{"formula": "isolated slab with 6 metal-atom layers built from bulk antipolar Pbca ZrO2 in the (100) orientation", "case": "indexed on a 10.1 × 5.3 × 5.1 Å cell, with 1 × (O added as a peroxide) on each face per 27 Å² cell", "xc": "r²SCAN+rVV10", "remark": "not checked against measurements", "distance between cation planes 1 and 2, counting inward from the surface (average of top and bottom faces) [Å]": 2.564, "distance between cation planes 2 and 3, counting inward from the surface (average of top and bottom faces) [Å]": 2.703, "distance between cation planes 3 and 4, counting inward from the surface (average of top and bottom faces) [Å]": 2.338}